Computed values

Rb2PtH6(110) slab (space group #225), 6.0 Å film; r²SCAN; electron affinity: 0.87 eV
manganese dioxide(110) slab (space group #87), 6.9 Å film; HSE (remark: not the ground state); largest spin moment on one atom: 2.747 μB
CsHgTlCl6(11-20) slab (space group #149), 3.4 Å film; GAM; ionization energy: 7.30 eV
antiperovskite Ca3SnO (space group #221); GGA-PBEsol; formation energy: -1.71 eV/atom
Fe-langasite Sr3Fe3Si2NbO14, gallium incorporated on the silicon sublattice (Ga_Si), 1 in 6; r2SCAN0 (remark: not the ground state; doubtful: the k-mesh, or the interpolation on it, may be too coarse); calculated widest gap near the Fermi level: 3.320 eV
Hf3S2Se3Te (space group #8), neutral tellurium-on-sulfur antisite (Te_S) (site 2 of 2), 27-atom cell, from the pure elements; r2SCAN+D3(BJ); formation energy: 1.43 eV
Sc5Si6 (space group P2/m); r²SCAN; density of states within about 0.4 eV of the Fermi level: 0.413 states/eV per atom
Ag2CuSnTe4 (space group #121); HSE; density of states within about 0.4 eV of the Fermi level: 0.399 states/eV per atom